Calculations on an isolated pair of neutral Mn and Pb atoms (lowest electronic state found, classical scattering by the repulsive part of the potential, Mn striking Pb at rest, by laboratory energy) with scalar-relativistic r2SCAN (remark: not checked against measurements) yield a −(1/N)(dE/dx)_n at E = 127 eV of 205 eV Å², a −(1/N)(dE/dx)_n at E = 380 eV of 381 eV Å², a −(1/N)(dE/dx)_n at E = 1265 eV of 694 eV Å² and a −(1/N)(dE/dx)_n at E = 3795 eV of 1140 eV Å².
With DFT-r2SCAN, we obtain for Ru at the Σ3 STGB (boundary plane (111), tilt axis [1-10]) in bcc Mo (substituted for Mo, areal solute concentration 1.45 atoms/nm²) a shortest Ru–Mo interatomic distance of 2.44 Å, a Bader charge of the Ru solute of -1.03 e and an expansion normal to the boundary relative to the clean boundary of -0.01 Å.
With r2SCAN+rVV10, we obtain for cubic NaCl-structured Al0.83Sc0.17N with anion-site O (6.25% of anion sites) compensated by cation-site vacancies (2.08% of cation sites) (no applied stress, one SQS realization with cell contents Al39Sc8N45O3) a V/N_cation of 17.53 Å³.
Calculations on an O atom (bonded to C; O-C 1.14 Å; one of 2 alike) of intact adsorbed dicobalt hexacarbonyl tert-butylacetylene on bare Rh(111) slab (surface coverage 1.01 nm⁻²) with r2SCAN on r2SCAN+rVV10 geometries (remark: at best metastable, as a reacted form is lower) yield an atoms-in-molecules (AIM) charge on O in the ground state of -1.13 e, a Q_Bader of O (final state, incl. core-hole charge) of -0.72 e and a Bader electrons gained by the adsorbate upon core-hole creation (overestimates the charge transfer) of 0.90.
With ωB97M-V/SMD//B3LYP-D4 with 12 explicit outer waters, we obtain for the complexation equilibrium [Ni(C6H4O2)(H2O)4](aq) + C6H4O2²⁻(aq) ⇌ [Ni(C6H4O2)2(H2O)2]²⁻(aq) + 2 H2O (ligand, in any protonation state: catecholate) (remark: this method missed its lab check; the method's mean absolute error on like measurements is 1.8 log units) a log10 of the stability constant at 25 °C of 9.1 and a standard Gibbs free energy of reaction at 25 °C of -52.2 kJ mol⁻¹.
Calculations on near-interfacial V_O in an amorphous SiO2/InGaZnO4 bilayer, both layers amorphous (2.2 Å into the amorphous InGaZnO4 from interface 2, total charge 0, reaction: the O vacancy + H2 → 2 H on its cations) with DFT-r2SCAN (remark: one path at one site in one model; an end point may not be fully relaxed; the products have a lower arrangement; not checked against measurements) yield a final-state energy, EFS, with the bare neutral site and H2 in the gas phase as the energy zero of 0.29 eV.
With PBE0-D3(BJ), we obtain for the gas-phase reaction SiBr2I2 → SiBr2 + I2 a TS imaginary mode frequency (absolute value) of 476 1/cm, a shortest Si-I distance in the transition state (breaking bond) of 2.405 Å, a longest Si-I distance in the transition state (breaking bond) of 3.426 Å and an iodine–iodine distance in the transition state (bond being made) of 3.47 Å.
With HSE06 ΔSCF on r2SCAN+rVV10 geometries, we obtain for a Hf atom (bonded to 4 Cl, and to 2 O of the surface) of intact adsorbed HfCl4 on bare monoclinic HfO2(-111) (coverage 0.76 per nm²) (remark: not checked against measurements; partly dissociated, with a bond stretched by over 18%; less sure for a transition metal in a compound) a Hf 4f7/2 binding energy shift relative to Hf bonded to 4 Cl in gas-phase HfCl4 of -1.92 eV.